1. fragmentation of gaseous Ru(N2) into Ru⁻ and N2 upon electron attachment: r²SCAN-D4//ωB97X-D3(BJ) (remark: not checked against measurements; an atom's spin-orbit lowering may be too small) thermochemical threshold energy at 0 K 0.12 eV
2. amorphous WO3 with 4.1 OH per nm² (a model of tungsten's native oxide), carrying the product of O-H* + Ru(EtCp)2 → O-Ru(EtCp)* + EtCpH, reaction Ru(EtCp)* + H2 → RuH(EtCp)* + H* (with that H on an atom that held the fragment), surface cell area 1.46 nm²: r²SCAN+rVV10 (remark: may be too low, as electrons probably enter the slab's coarsely sampled conduction band; one patch of a glass that a learned potential made) length of the new H-O bond in the product 0.97 Å, length of the new Ru-H bond in the product 1.59 Å
3. gaseous InCl2(NMe3)⁺, singlet, cation of: dichloro(trimethylamine)indium: ωB97X-D3(BJ) zero-point energy 3.447 eV
4. TiO2 in the rutile structure with Ti partially replaced by Ca and Ta (1 and 2, respectively, in 8 formula units), lowest-energy ordering found, stress-free Cm structure, ideal rutile setting with a ≤ b, clamped single-domain response at 0 K: DFT (LDA) (remark: the same calculation in r2SCAN+rVV10 missed its lab check; the cell is polar, so this may be a frozen ferroelectric's response; undoped rutile TiO2 comes out much too soft) mean static permittivity 84.4, static permittivity along a 89.7, static permittivity along b 89.7, static permittivity along c 73.9
5. amorphous InGaZnO4, O atom (bonded to 1 In, 1 Ga and 2 Zn; 3.18 Å from the defect) at an O vacancy (charge 0; the missing O was bonded to 1 Ga and 2 Zn; nearest metals Ga at 1.5 Å, Zn at 1.5 Å, Zn at 2.2 Å, Ga at 3.2 Å and Ga at 3.6 Å): HSE06 on r²SCAN geometries (remark: such values missed their lab check; a learned potential made the glass) quadrupole coupling C_Q of ¹⁷O 2.79 MHz
6. OBO(ads) → BO(ads) + O(ads) on the Ir(211) surface: rev-vdW-DF2 (remark: the barrier may be too low, as DFT didn't follow the whole path) O-B distance in the transition state (breaking bond) 2.29 Å, magnitude of the transition state's imaginary frequency (rigid slab) 150 cm-1, net Bader charge on the adsorbate in the transition state -0.83 e, zero-point correction to the forward barrier -0.05 eV
7. β-Si3N4(0001) with 6.0 NH2 and 6.0 NH per nm², etch step (*N)2(*NH)SiH + H2O(g) → (*N)2SiH(OH)···*NH2 (H2O adding across the Si-N back bond (to *NH)), 1.50 nm² cell: RPBE//r²SCAN+rVV10 (remark: r2SCAN+rVV10 missed its lab check on barriers) activation barrier (from the adsorbed state) 1.89 eV, transition-state energy (relative to the separated reactants) 1.74 eV, reverse barrier 0.73 eV
8. one N atom replacing one O atom in amorphous In-Ga-Zn oxide (In:Ga:Zn atomic ratio 2:1:2): DFT-HSE06 (remark: a learned potential made the glass; not checked against measurements, and a related check on crystals missed) standard deviation over sites of the reaction energy of filling the O vacancy (from ½N2, charge 0 when empty and -1 when filled, Fermi level at the conduction band minimum) 0.48 eV, standard deviation over sites of the reaction energy of filling the O vacancy (from ½N2, charge +2 when empty and -1 when filled, Fermi level at the conduction band minimum) 0.79 eV
9. adsorbed Ta(NH2)(HF)F on ε-TaN(10-11) (N termination): rev-vdW-DF2 shortest bond from adsorbate Ta to surface N 1.99 Å, shortest bond from adsorbate Ta to surface Ta 2.79 Å, shortest bond from adsorbate N to surface Ta 2.17 Å, longest Ta-F bond length within the adsorbate 2.38 Å, F-H bond length within the adsorbate 1.04 Å, Ta-N bond length within the adsorbate 2.17 Å
10. amorphous HfO2 with 6.7 OH per nm², reaction O-H* + RuCpEt(CO)2 → O-RuEt(CO)2* + CpH (RuCpEt(CO)2 = dicarbonyl(cyclopentadienyl)(ethyl)ruthenium), 1.19 nm² cell, gas at 10 Pa: transition-state theory on HSE06-D3(BJ)//r²SCAN+rVV10 (remark: r2SCAN+rVV10 missed its lab check on sticking probabilities; a higher saddle may lie on the way; one patch of a glass that a learned potential made) log10 of the net rate per site in s⁻¹, ignoring competing reactions (150 °C) -6.2, log10 of the net rate per site in s⁻¹, ignoring competing reactions (250 °C) -5.3, log10 of the net rate per site in s⁻¹, ignoring competing reactions (350 °C) -4.7, log10 of the net rate per site in s⁻¹, ignoring competing reactions (450 °C) -4.3
11. SiF3I on the Ni/Si-terminated NiSi(010) surface (b < a < c setting): optB88-vdW//rev-vdW-DF2 (remark: the same calculation in rev-vdW-DF2 missed its lab check) adsorption energy (negative if bound) -0.47 eV, formation energy (against HF(g), SiH4(g), HI(g) and H2(g)) -5.07 eV
12. zinc blende Al0.75Sc0.25N with Ca on 6.25% of the cation sites and compensating vacancies on 2.08% of the N sites, stress-free, one quasi-random Al33Sc12Ca3N47 cell: HSE06 on r²SCAN+rVV10 geometries (remark: not checked against measurements) energy relative to the wurtzite phase 137.1 meV per formula unit
13. Si(111), with one Cl on each top Si atom, surface Si atom (bonded to 3 Si, and to C of the adsorbate; 2.0 Å below the adsorbate-free surface's top heavy atom) beside reacted AlMe3 (split into C2H6AlCl (with Cl from the slab, with no bond to the surface) and CH3 (on Si)), coverage 0.87 per nm²: r²SCAN+rVV10 (remark: other products may be lower) bond length Si-Si 2.35 Å, bond length Si-C (to the adsorbate) 1.89 Å
14. amorphous Ta2O5 with 4.7 OH per nm², reaction O-HfCl3* + H2O → O-HfCl2(OH)* + HCl (co-reactant's ligand exchange; following O-H* + HfCl4 → O-HfCl3* + HCl; the grafted Hf is bonded to two O and one OH of the surface), 1.27 nm² cell: rev-vdW-DF2//r²SCAN+rVV10 (remark: not checked against measurements; one patch of a glass that a learned potential made) adsorption energy before reaction (negative if bound) -0.80 eV, reaction energy (from the separated reactants to the separated products, at the best site found) 0.10 eV
15. cubic In2O3, S-for-O substitution (S_O), 1 × 10²⁰ neutral defects per cubic centimeter: PBEsol (partly with r²SCAN force constants) + T-matrix and Boltzmann transport (remark: the same calculation in r2SCAN missed its lab check) reduction of the lattice thermal conductivity at 300 K 10 %, added thermal resistivity at 300 K 8.9 m K/kW
16. formation of 2 NH2* from N2H4* on Mo(110) at a precoverage of 7.1 NH nm⁻², supercell area of 1.12 nm²: optB88-vdW//rev-vdW-DF2 (remark: the same calculation in rev-vdW-DF2 missed its lab check on clean surfaces' barriers; the layer has a lower arrangement that the search missed; the search may have missed a lower arrangement of the layer; any barrier to entering the layer is left out) energy of the transition state relative to the gas-phase reactant -0.81 eV
17. a-In–Ga–Zn–O with cation ratio In:Ga:Zn = 10:1:1, O atom (bonded to 3 In and 1 Ga at 1.84 to 2.32 Å) (the lower in coupling of 2 such), melt-quench model no. 1, without defects: r²SCAN with semicore states (remark: such values missed their lab check; a learned potential made the glass) quadrupole coupling C_Q of ¹⁷O -2.65 MHz
18. single Ga interstitial in bond-switching amorphous SiO2 of ordinary density, averaged over the lowest-energy site in each cell: DFT-r2SCAN (remark: not checked against measurements; the glass is a bond-switching model) transition level above valence band (+3/+2) 0.13 eV, transition level above valence band (+2/+1) 0.19 eV, transition level above valence band (+1/0) 4.74 eV
19. interstitial hydrogen in amorphous gallium zinc oxide (Ga:Zn = 1:5), Δμ = 0 relative to ½H2, E_F = CBM, sample 1 with 150 atoms: DFT-r2SCAN (remark: a learned potential made the glass; not checked against measurements; includes a lasting rearrangement of the glass) formation energy at the most stable site (charge -1, as a hydroxyl beside two trapped electrons) 0.13 eV
20. gas-phase reaction Co(Me-amd)2 → Co(Me-amd) + Me-amd, Me-amd: N,N'-dimethylacetamidinato: a collision-limit estimate on r²SCAN-D4//PBE0-D3(BJ) (remark: not checked against measurements; a ground state's spin is unsure) log10 of an upper bound on the high-pressure rate constant in s⁻¹ (200 °C) -22.9, log10 of an upper bound on the high-pressure rate constant in s⁻¹ (300 °C) -15.4, log10 of an upper bound on the high-pressure rate constant in s⁻¹ (400 °C) -10.2
21. free pair of neutral boron and rubidium atoms, lowest state found, positive when the dipole vector (− to +) points toward Rb: scalar-relativistic r²SCAN dipole moment (0.4 Å apart) -0.94 D, dipole moment (0.45 Å apart) -0.95 D, dipole moment (0.5 Å apart) -0.96 D, dipole moment (0.6 Å apart) -0.99 D, dipole moment (0.7 Å apart) 2.25 D, dipole moment (0.8 Å apart) 3.18 D
22. orthorhombic YF3, Ge-for-Y substitution (Ge_Y): DD-RSH-CAM (remark: this method missed its lab check) highest stable charge 1 e
23. Zn-Ti co-doped wurtzite GaN with 8.33% Zn and 8.33% Ti on the cation sites, (0001) film, equibiaxial strain 0%, one SQS realization (Ga40Zn4Ti4N48), single polarization domain: DFT-r2SCAN (remark: not checked against measurements) piezoelectric constant e33 0.83 C/m², piezoelectric constant e31 -0.39 C/m², piezoelectric constant e15 -0.23 C/m², piezoelectric constant e31,f of a clamped film -0.63 C/m²
24. an isolated pair of neutral F and Y atoms, lowest electronic state found, head-on collision, by centre-of-mass energy: scalar-relativistic ωB97M-V (remark: not checked against measurements) distance of closest approach (at 1000 eV) 0.4468 Å, distance of closest approach (at 3000 eV) 0.2918 Å